## lone Ti atom on a substrate-free pristine 1T-PtS2 single layer, at the saddle point for penetration through the sheet
r2SCAN+rVV10 results
deformation energy of the sheet: 3.90 eV